First-principles data

TiN(111) having a complete layer of O at the next N positions with H on one O in three, as against amorphous HfO2 with 6.7 OH/nm², initial uptake of tetrakis(dimethylamido)hafnium after the inhibitor butylphosphonic acid (100 Pa; a full layer wherever it stays), precursor at 10 Pa; transition-state theory on r2SCAN+rVV10 (no better than guessing on published processes) (remark: this method missed its lab check on sticking probabilities; first steps on ideal surfaces, not a film's selectivity; one patch of a glass that a learned potential made; this approach missed its lab check on selectivity; uptake on HfO2 is rough; uptake on oxidised TiN is rough); log10(rate on oxidised TiN / rate on HfO2) at 150 °C 7.7; log10(rate on oxidised TiN / rate on HfO2) at 250 °C 8.5; log10(rate on oxidised TiN / rate on HfO2) at 350 °C 9.0